First-principles data

Compound; Space group; Case; Theory; Remark; Formation energy [eV per atom]
BaSrPb2S4; P2/m; -; HSE06; -; -1.40
CsAuHgS2; Cmme; -; r2SCAN; -; -0.65
Ca2ReRh3; R-3m; -; LDA; doubtful: it includes the strain energy of another functional's geometry; -0.31
K2VCl3F; Immm; spin-polarized, FM; PBEsol; -; -1.90
TiTaCr; Imma; -; OFR2; doubtful: it includes the strain energy of another functional's geometry; 0.01
Y2CoIr2Ni; C2/m; -; r2SCAN; -; -0.58
Ti2MnAu2CoAl2; P-4m2; -; N12; -; -0.34
CaZnSn; P63/mmc; -; WC; doubtful: it includes the strain energy of another functional's geometry; -0.54
ZrCo2Sb; P63/mmc; -; PBEsol; -; -0.47
KLiCrO4; I-4; -; HSE06; -; -1.86
Hf3CN2; C2/m; C2/m configuration, 50% heteroatomic pairs; PBEsol; -; -1.71
InCuFe2Se4; I-42m; -; MACE-MPA-0 (machine-learned potential); -; -0.21
CuFeCl3I; P1; -; HSE06; "not the ground state; doubtful: it includes the strain energy of another functional's geometry"; -0.86
PtAl3; P63/mmc; -; PBEsol; -; -0.50
In3Bi6SbAs2; C2/m; -; r2SCAN; -; 0.09
Hg4ZnSeTe4; I-4m2; -; r2SCAN; -; -0.27
Sr2Pb3O8; C2/m; -; r2SCAN; -; -1.75
Zn2SnSSe2; Imm2; -; LAK; doubtful: it includes the strain energy of another functional's geometry; -0.42
Ba3GeAlSn2; Imm2; -; vdW-DF-cx; doubtful: it includes the strain energy of another functional's geometry; -0.64
TaPd2Cu; I4/mmm; -; PBEsol; -; -0.35
Ga2NP; Cm; -; r2SCAN; -; -0.41
CaMn2O5; Pmmn; -; BEEF-vdW; "not the ground state; doubtful: it includes the strain energy of another functional's geometry"; -1.99
CoPdAs; Pnma; -; PBEsol; -; -0.37
PbCdSe2; Pmc21; -; HSE06; -; -0.59
Mo2RhCo; P4/mmm; -; r²SCAN+rVV10; -; 0.00
Pd3Ag2Bi; Cmmm; -; revTPSS; doubtful: it includes the strain energy of another functional's geometry; -0.15
Au3In3S3Te2Se; Cm; -; HSE06; doubtful: this method may have relaxed the cell to another structure than the given one; -0.27
AuSnSb; P213; -; WC; doubtful: it includes the strain energy of another functional's geometry; -0.15
V5NiSi2; P-4m2; -; r²SCAN-L; doubtful: it includes the strain energy of another functional's geometry; -0.40
NaLiZnTe2; I-4m2; -; r2SCAN; -; -0.86
Pb2CdSnS4; R3m; -; SCAN; doubtful: it includes the strain energy of another functional's geometry; -0.57
ZnTi2Te4; C2/m; -; r2SCAN; -; -0.65